First-principles data

At the rev-vdW-DF2 level, WBr4(a) → WBr3(a) + Br(a) on the W(110) facet (remark: the barrier may be too low, as DFT didn't follow the whole path; a reactant or product has no intact minimum) shows a d_TS(W-Br), breaking bond of 3.33 Å, a ν_imag of the transition state (magnitude, slab frozen) of 73 cm⁻¹, a net Bader charge of the adsorbate at the transition state of -1.41 e and a ZPE correction to the forward barrier of -0.01 eV.